First-principles data

Sc6SeS5 in C2/m, O substituting for S (site 2 of 3), 1 in 20 by r2SCAN → unit-cell parameter a 6.399 Å, lattice parameter b 11.10 Å, c-axis length 6.401 Å, average distance from the dopant site to its 6 nearest neighbors 2.413 Å, change in average atomic volume -1.551 %
Nb₂Co₂GaSb in I-42d, Hf substitutional on Nb, 1 in every 8 substituted by r2SCAN → unit-cell parameter a 5.837 Å, c-axis length 11.63 Å, average distance from the dopant site to its 10 nearest neighbors 2.786 Å, change in average atomic volume 0.940 %